r2SCAN+rVV10 run on trigonal Pd2HfO6 (space group P-31m, #162) finished: theoretical minimum direct band gap = 1.559 eV
HSE run on orthorhombic In3Pd2TiZr2 (space group Amm2, #38) (remark: doubtful: the cell isn't fully relaxed) finished: volume = 19.7 Å³/atom